Computed values

Formula  Space group  System  Theory  Remark  E<sub>surf</sub> [J/m2]
FrTl<sub>2</sub>Cl<sub>3</sub>  I4/mmm  (100) surface, 7.0 Å film  PET-MAD-S 1.6 (machine-learned potential)  -  0.21
YCo4Sn2Ge4  I-42m  (001) surface, 12.5 Å film  HSE12s  doubtful: it includes the strain energy of another functional's geometry  1.53
AlVO<sub>4</sub> (aluminum vanadate)  C2/m  (001) surface, 12.1 Å film  PET-MAD-S 1.6 (machine-learned potential)  -  0.56
MgCd<sub>2</sub>S<sub>3</sub>  Cmc2<sub>1</sub>  (100) surface, 6.1 Å film  GGA-PBEsol  -  0.45
FrNaH<sub>2</sub>  P4/nmm  (100) surface, 18.0 Å film  GGA-PBEsol  -  0.23
SrAuAg  Pnma  (110) surface, 7.9 Å film  GGA-PBEsol  -  0.90
Au<sub>6</sub>Ag<sub>2</sub>Zn<sub>3</sub>  C2/m  (100) surface, 13.9 Å film  SG4  doubtful: it includes the strain energy of another functional's geometry  1.26
Ca6Sn2O  Fm-3m  (111) surface, 11.2 Å film  SevenNet-l3i5+D3(BJ) (machine-learned potential)  -  0.62